Calculated properties

Q: What does r2SCAN meta-GGA give for Hf2N6NbZr3 [#156] (on the lattice of Zr3Ti2NbN6)?
A: The mean nearest-neighbor separation is 2.209 angstrom and the average distance from the Hf site to its 6 nearest neighbors is 2.198 angstrom.

Task: estimate the r2SCAN meta-GGA result for quicklime (CaO) (+1.8% shear strain between [110] and [001]).
Answer: mean nearest-neighbor separation 2.397 angstrom, minimum first-shell distance around O 2.397 angstrom and largest O–ligand distance in the first coordination shell 2.398 angstrom

Q: What does r2SCAN meta-GGA give for Ag2Au3In [#187] (+0.75% shear strain between [11-20] and [0001])?
A: The mean nearest-neighbor separation is 2.889 angstrom, the minimum first-shell distance around In is 2.969 angstrom and the largest In–ligand distance in the first coordination shell is 3.003 angstrom.

Task: estimate the r2SCAN meta-GGA result for MgPtAgIn [F-43m] (on the lattice of MgPtCuIn).
Answer: mean nearest-neighbor separation 2.763 angstrom and average distance from the Ag site to its 8 nearest neighbors 2.763 angstrom

Task: estimate the r2SCAN meta-GGA result for GaTi3 [#63] (on the lattice of Ti3Si).
Answer: mean nearest-neighbor separation 2.745 angstrom and average distance from the Ga site to its 12 nearest neighbors 2.786 angstrom

Q: What does r2SCAN meta-GGA give for AuGaMg4 [#97] (on the lattice of Mg4CuGa)?
A: The mean nearest-neighbor separation is 2.731 angstrom and the average distance from the Au site to its 10 nearest neighbors is 2.760 angstrom.

Task: estimate the r2SCAN meta-GGA result for dititanium carbide (Ti2C) [#162] (on the lattice of W2C).
Answer: mean nearest-neighbor separation 2.098 angstrom and average distance from the Ti site to its 3 nearest neighbors 2.104 angstrom

Q: What does HSE06 hybrid DFT give for Be2Hg2STe3 [#25] (-3% biaxial strain in the (001) plane, other dimensions held)?
A: The mean nearest-neighbor separation is 2.459 angstrom, the minimum first-shell distance around Hg is 2.537 angstrom and the largest Hg–ligand distance in the first coordination shell is 2.750 angstrom.

Q: What does r2SCAN meta-GGA give for ordered HgSe0.75Te0.25 [#160] (+2.4% biaxial strain in the (11-20) plane, other dimensions held)?
A: The mean nearest-neighbor separation is 2.735 angstrom, the minimum first-shell distance around Te is 2.833 angstrom and the largest Te–ligand distance in the first coordination shell is 2.894 angstrom.

Task: estimate the r2SCAN meta-GGA result for BeCd2MgSe4 [#6] (on the lattice of MgCd2BeS4).
Answer: mean nearest-neighbor separation 2.326 angstrom and mean radius of the first coordination shell around the selenium site 2.383 angstrom

Q: What does r2SCAN meta-GGA give for CaLa2Te3 [#164] (+5.4% shear strain between [0001] and [1-100])?
A: The mean nearest-neighbor separation is 3.108 angstrom, the minimum first-shell distance around La is 3.131 angstrom and the largest La–ligand distance in the first coordination shell is 3.362 angstrom.

Q: What does r2SCAN meta-GGA give for InAlPAs [P3m1] (+4.5% shear strain between [1-100] and [0001])?
A: The mean nearest-neighbor separation is 2.457 angstrom, the minimum first-shell distance around In is 2.522 angstrom and the largest In–ligand distance in the first coordination shell is 2.645 angstrom.

Task: estimate the HSE06 hybrid DFT result for CuGa3P2Te2 [#115] (on the lattice of CuGa3P2Se2).
Answer: mean nearest-neighbor separation 2.365 angstrom and average distance from the Te site to its 4 nearest neighbors 2.484 angstrom

Q: What does r2SCAN meta-GGA give for AlBaCd [#139] (on the lattice of BaMgAl)?
A: The mean nearest-neighbor separation is 3.122 angstrom and the average distance from the Cd site to its 4 nearest neighbors is 2.869 angstrom.

Task: estimate the r2SCAN meta-GGA result for CuAgGa2Se2Te2 [P1] (on the lattice of CuAgAl2Se2Te2).
Answer: mean nearest-neighbor separation 2.497 angstrom and average distance from the Ga site to its 4 nearest neighbors 2.538 angstrom

Q: What does HSE06 hybrid DFT give for gallium niobate (GaNbO4) [#12] (+4.5% biaxial strain in the (010) plane, other dimensions held)?
A: The mean nearest-neighbor separation is 1.902 angstrom, the minimum first-shell distance around Ga is 1.971 angstrom and the largest Ga–ligand distance in the first coordination shell is 2.284 angstrom.

Q: What does r2SCAN meta-GGA give for MgRh5 [#189] (+2% biaxial strain in the (0001) plane, other dimensions held)?
A: The mean nearest-neighbor separation is 2.705 angstrom, the minimum first-shell distance around Rh is 2.695 angstrom and the largest Rh–ligand distance in the first coordination shell is 2.901 angstrom.

Task: estimate the r2SCAN meta-GGA result for Mg2YNbO6 [R3] (on the lattice of Mg2ScNbO6).
Answer: mean nearest-neighbor separation 1.975 angstrom and average distance from the Y site to its 6 nearest neighbors 2.253 angstrom

Q: What does r2SCAN meta-GGA give for N6Ta3TiV2 [#155] (on the lattice of TiTa3Nb2N6)?
A: The mean nearest-neighbor separation is 2.177 angstrom and the average distance from the V site to its 6 nearest neighbors is 2.167 angstrom.

Q: What does r2SCAN meta-GGA give for CrAs2 [C2/m] (+4.5% uniaxial strain along [001], other dimensions held)?
A: The mean nearest-neighbor separation is 2.471 angstrom, the minimum first-shell distance around Cr is 2.467 angstrom and the largest Cr–ligand distance in the first coordination shell is 2.918 angstrom.

Q: What does r2SCAN meta-GGA give for Cs2Pb2Se4Sr [#12] (-1.5% biaxial strain in the (001) plane, other dimensions held)?
A: The mean nearest-neighbor separation is 2.980 angstrom, the minimum first-shell distance around Cs is 3.562 angstrom and the largest Cs–ligand distance in the first coordination shell is 4.504 angstrom.

Q: What does HSE06 hybrid DFT give for chalcopyrite zinc tin arsenide (+1% biaxial strain in the (001) plane, other dimensions held)?
A: The mean nearest-neighbor separation is 2.536 angstrom, the minimum first-shell distance around Sn is 2.632 angstrom and the largest Sn–ligand distance in the first coordination shell is 2.632 angstrom.

Task: estimate the DFT (PBEsol) result for CoSiZn [#11] (on the lattice of CoAlSi).
Answer: mean nearest-neighbor separation 2.299 angstrom and average distance from the Zn site to its 10 nearest neighbors 2.638 angstrom

Q: What does r2SCAN meta-GGA give for AgCdZr2 [#123] (on the lattice of Zr2AgZn)?
A: The mean nearest-neighbor separation is 2.935 angstrom and the average distance from the Cd site to its 12 nearest neighbors is 3.031 angstrom.

Task: estimate the HSE06 hybrid DFT result for CdCu2SSeSiTe2 [#8] (+3.6% shear strain between [100] and [010]).
Answer: mean nearest-neighbor separation 2.373 angstrom, minimum first-shell distance around Cd 2.659 angstrom and largest Cd–ligand distance in the first coordination shell 2.788 angstrom

Task: estimate the DFT (PBEsol) result for vanadium diselenide (VSe2) [#62] (on the lattice of HfSe2).
Answer: mean nearest-neighbor separation 2.609 angstrom and average distance from the V site to its 9 nearest neighbors 2.899 angstrom

Q: What does r2SCAN meta-GGA give for Ga2InLaZn [#44] (on the lattice of LaAuInGa2)?
A: The mean nearest-neighbor separation is 2.726 angstrom and the average distance from the Zn site to its 5 nearest neighbors is 2.635 angstrom.

Q: What does r2SCAN meta-GGA give for ordered MnIn0.5Ga0.5 [#123] (on the lattice of Ti2InGa)?
A: The mean nearest-neighbor separation is 2.794 angstrom and the average distance from the Mn site to its 12 nearest neighbors is 2.899 angstrom.

Q: What does r2SCAN meta-GGA give for LaSi4Ti2 [#139] (on the lattice of LaTi2Ga4)?
A: The mean nearest-neighbor separation is 2.692 angstrom and the average distance from the Si site to its 11 nearest neighbors is 2.932 angstrom.

Q: What does HSE06+D3 give for 3R-molybdenum diselenide [#160] (+1.5% uniaxial strain along [1-100], other dimensions held)?
A: The mean nearest-neighbor separation is 2.508 angstrom, the minimum first-shell distance around Mo is 2.507 angstrom and the largest Mo–ligand distance in the first coordination shell is 2.518 angstrom.

Task: estimate the r2SCAN meta-GGA result for NiPtSi [#216] (on the lattice of PtPdSi).
Answer: mean nearest-neighbor separation 2.466 angstrom and average distance from the Ni site to its 4 nearest neighbors 2.466 angstrom

Task: estimate the r2SCAN meta-GGA result for CNNbZr [#160] (on the lattice of VZrCN).
Answer: mean nearest-neighbor separation 2.180 angstrom and average distance from the Nb site to its 6 nearest neighbors 2.176 angstrom